DFT results

Q: What does r2SCAN meta-GGA give for rhombohedral Ir3S8 [#148]?
A: The percent change of axes for 1 percent of volume (a) is 0.30 and the percent change of axes for 1 percent of volume (c) is 0.40.

Task: estimate the r²SCAN+U result for LiNbO3-type NiTiO3.
Answer: percent change of axes for 1 percent of volume (a) 0.30 and percent change of axes for 1 percent of volume (c) 0.40

Task: estimate the r2SCAN meta-GGA result for hexagonal Y(OH)3.
Answer: percent change of axes for 1 percent of volume (a) 0.44 and percent change of axes for 1 percent of volume (c) 0.12

Task: estimate the r²SCAN+U result for LuNiO3 [P21/c].
Answer: percent change of axes for 1 percent of volume (a) 0.38, percent change of axes for 1 percent of volume (b) 0.27 and percent change of axes for 1 percent of volume (c) 0.37

Task: estimate the r2SCAN meta-GGA result for orthorhombic Zr3N2 [#71].
Answer: percent change of axes for 1 percent of volume (a) 0.35, percent change of axes for 1 percent of volume (b) 0.27 and percent change of axes for 1 percent of volume (c) 0.39

Q: What does r2SCAN meta-GGA give for YTiGe [I4/mmm]?
A: The percent change of axes for 1 percent of volume (a) is 0.35 and the percent change of axes for 1 percent of volume (c) is 0.30.

Task: estimate the r²SCAN+U result for monoclinic FeB4O7 [#11].
Answer: percent change of axes for 1 percent of volume (a) 0.33, percent change of axes for 1 percent of volume (b) 0.35 and percent change of axes for 1 percent of volume (c) 0.27

Task: estimate the r2SCAN meta-GGA result for orthorhombic LuNiAl2 [#63].
Answer: percent change of axes for 1 percent of volume (a) 0.23, percent change of axes for 1 percent of volume (b) 0.42 and percent change of axes for 1 percent of volume (c) 0.35

Task: estimate the r²SCAN+U result for orthorhombic LaTiO3 [Pnma].
Answer: percent change of axes for 1 percent of volume (a) 0.53, percent change of axes for 1 percent of volume (b) 0.30 and percent change of axes for 1 percent of volume (c) 0.18

Q: What does r2SCAN meta-GGA give for orthorhombic TiNiSi [#62]?
A: The percent change of axes for 1 percent of volume (a) is 0.36, the percent change of axes for 1 percent of volume (b) is 0.34 and the percent change of axes for 1 percent of volume (c) is 0.30.

Task: estimate the r2SCAN meta-GGA result for rhombohedral GaAl3O6 [#148].
Answer: percent change of axes for 1 percent of volume (a) 0.32 and percent change of axes for 1 percent of volume (c) 0.36

Task: estimate the r2SCAN meta-GGA result for tetragonal Fe6GaGe [#123].
Answer: percent change of axes for 1 percent of volume (a) 0.34 and percent change of axes for 1 percent of volume (c) 0.31

Q: What does r²SCAN+U give for LaFeO3 perovskite [#62]?
A: The percent change of axes for 1 percent of volume (a) is 0.42, the percent change of axes for 1 percent of volume (b) is 0.33 and the percent change of axes for 1 percent of volume (c) is 0.24.

Q: What does r2SCAN meta-GGA give for WC-type ZrTe?
A: The percent change of axes for 1 percent of volume (a) is 0.43 and the percent change of axes for 1 percent of volume (c) is 0.15.

Task: estimate the r2SCAN meta-GGA result for BaRu2Xe5F22 [Fmmm].
Answer: percent change of axes for 1 percent of volume (a) 0.51, percent change of axes for 1 percent of volume (b) 0.30 and percent change of axes for 1 percent of volume (c) 0.19

Q: What does r2SCAN meta-GGA give for alpha-Sr3(PO4)2?
A: The percent change of axes for 1 percent of volume (a) is 0.36 and the percent change of axes for 1 percent of volume (c) is 0.29.